DFT results

HSE06 run on rhombohedral Ba3IrO6 (space group R-3, No. 148) finished: computed band gap = 1.93 eV
HSE06 run on CoBe2H5 (space group I4) finished: computed band gap = 0.27 eV